DFT results

compound & system & method & remark & impurity segregation energy at the most favourable site with respect to a substitutional lattice site in bulk Al3Sc (negative = exothermic) [eV] \\
\hline
silver atom in place of scandium at the Σ5 [001](210) symmetric tilt grain boundary in L12 Al3Sc & one solute atom per 1.12 nm² & DFT-PBEsol & not checked against measurements; the solute relaxes over 1 Å off that site & -0.97 \\